First-principles data

orthorhombic KBa₄Bi₃O (potassium barium bismuth oxide) in Fmmm; HSE; theoretical maximum bandgap in the neighbourhood of the Fermi energy: 1.322 eV; theoretical occupied-unoccupied gap: 1.322 eV
Na2CrO4 in I-42m, neutral Cr-on-Na antisite, 28-atom cell; PBEsol+SOC; net μ_spin per cell: 4.998 μB; max. atomic spin moment m_s: 2.965 μB; maximum magnitude of the site-projected orbital moment: 0.026 μB
orthorhombic Rb₂SbF₅(001) in Cmcm, t_film = 6.8 Å; r2SCAN+D4 (remark: doubtful: it includes the strain energy of another functional's geometry); γ_surf: 0.3 J/m2
CaMg2Pd9 in P4/mmm, Pb substituting for Mg, 1 in 4; GGA-PBEsol; energy of substitution: 0.7 eV
NbCo2Al3 in P4/mmm, Zn substituting for Al (8-fold site), 1 in 12; TM; DOS within ~0.4 eV of E_F: 0.488 states/eV per atom
Pd6CuIn5 in C2/m, neutral Pd vacancy (next to 2 Cu, 6 In and 6 Pd), 24-atom cell; r2SCAN+SOC; DOS within ~0.4 eV of E_F: 0.357 states/eV per atom
monoclinic Pd₂Cu₂Ag₃ intermetallic in Cm; PET-OMat-S (machine-learned potential); VRH shear modulus G: 33.34 GPa; modulus of elasticity (Hill average): 91.62 GPa; max. Γ phonon freq. (computed cell): 186.0 cm^-1; alloy formation enthalpy from the C2/m parent compounds Pd₂Ag₅ and Pd₂Cu₅: 54.57 meV per atom; Poisson's ratio (Hill): 0.374; longitudinal acoustic velocity (polycrystalline average): 4.021 km/s
monoclinic AuInBi intermetallic in C2/m; HSEsol; theoretical band gap: 0.0 eV
Mg5Sc4 in I4/mmm, In substituting for Mg (next to 8 Mg and 4 Sc), 5% In; MN12-SX; DOS within ~0.4 eV of E_F: 0.764 states/eV per atom
famatinite-type Cu₃AsSe₄, substitutional cobalt on the arsenic site, sublattice concentration 1/4; PBEsol+DMFT; largest paramagnetic-state d-shell local moment at long times: 1.135 μB; maximum equal-time d-shell moment: 1.828 μB
monoclinic Mg₂GaGe (magnesium gallium germanide) in P2₁/m; GGA-PBEsol; incompressibility: 55 GPa
hexagonal Sr₂FeGa₃ intermetallic in P6₃/mmc, substitutional nickel on the iron site, sublattice concentration 1/6; SevenNet-0 (machine-learned potential) (remark: not the ground state); energy of substitution: -0.8 eV
tetragonal Al₂CS in P4̄m2, substitutional mercury on the aluminum site, sublattice concentration 1/16; HSEsol; theoretical occupied-unoccupied gap: 0.641 eV; net μ_spin per cell: 0.998 μB; max. atomic spin moment m_s: 0.173 μB
monoclinic BaSr₃Mg₂Si₄O₁₄ in Cm; rigid-ion Morse (force field); mean atomic volume: 15 Å3/atom
Na2CdSnCl6 in R3; r²SCAN; length of lattice vector a: 6.956 Å; cell length c: 18.80 Å
cubic ScCo₄Au intermetallic in F4̄3m, neutral gold on the cobalt site, 24-atom cell, μ_i = μ_i(pure element); GGA-PBEsol; E_f: 0.3 eV